Computed values

We ran LDA on willemite-II silicon nitride (uniaxial [001] strain of +2%) and found that its calculated band gap is 3.87 eV. Experiment gives unstrained Si3N4 (amorphous) a band gap of 5.0 eV (stoichiometric).

We ran PBE on orthorhombic Cu3CoNi2P3 in Amm2 and found that its calculated band gap is 0.00 eV.

We ran PBE+D3(BJ) on SbVS4 in P3m1 and found that its calculated band gap is 0.00 eV.

We ran PBE on a freestanding sheet of Hf4Se4TeS3 and found that its calculated band gap is 0.40 eV.

When monoclinic Ni3Pd3Sn2 in Pm (constrained to the Ni3Cu3Sn2 lattice) is calculated with LDA, the calculated band gap is 0.00 eV.

When trigonal B3PSb2 in P3m1 is calculated with LDA, the calculated band gap is 0.52 eV.

We ran r2SCAN on tetragonal CoAl3 in P4/mmm and found that its calculated band gap is 0.00 eV.

When trigonal PbCdSSe in P3m1 is calculated with PBE0, the calculated band gap is 2.51 eV.